Computed values

formula	case	method	r_min(Si–Al) measured from the solute [Å]	QTAIM charge of the Si solute [e]	Voronoi volume of the Si solute [Å^3]
Si at the Σ11 (332)[1-10] symmetric tilt grain boundary of fcc Al	solute at its minimum-energy site, area per solute 1.12 nm²	r²SCAN	2.59	-2.12	15.6